First-principles data

Formula, Space group, Method, Remark, Hole effective mass mh* harmonically averaged over directions [m₀]
Al2InLuO6, R3, PBEsol, doubtful, 2.314